Computed values

β-Ga2O3 (C2/m), Zn on Ga's site next to Zn on Ga's site, charge -1, spin 1/2, on the Ga site with 4 O at a mean 1.84 Å and the Ga site with 4 O at a mean 1.84 Å, about Cs symmetry, nucleus: Ga with 6 O at 1.93 to 2.08 Å, 1.97 Å from the atom with the most spin by HSE06 (remark: the isotropic part lacks core polarization) => ⁶⁹Ga principal hyperfine coupling constant (smallest in magnitude) -65.9 MHz, intermediate-magnitude principal value of the ⁶⁹Ga hyperfine tensor -67.2 MHz, largest-magnitude principal value of the ⁶⁹Ga hyperfine tensor -67.9 MHz